Simulation summary

We ran hybrid DFT (HSE06) on orthorhombic YScO<sub>3</sub> in Imma (remark: without LO-TO splitting) and found that its maximum zone-center phonon frequency (no LO-TO splitting) is 708 cm-1.